## CuAu₃Ag₈ in C2/m, #12
LDA (VWN) results
remark: doubtful: it includes the strain energy of another functional's geometry
energy of mixing from AuAg2 and CuAg2 in the Immm structure: 8.311 meV/atom